{"formula": "CH2OH on Ir(100)", "xc": "rev-vdW-DF2", "remark": "some starts fell apart, so it may be short-lived", "shortest C-Ir distance (adsorbate C, surface Ir) [angstrom]": 2.09, "shortest O-Ir distance (adsorbate O, surface Ir) [angstrom]": 2.25, "C-H bond length of the adsorbed species [angstrom]": 1.10, "C-O bond length of the adsorbed species [angstrom]": 1.47, "O-H bond length of the adsorbed species [angstrom]": 0.98}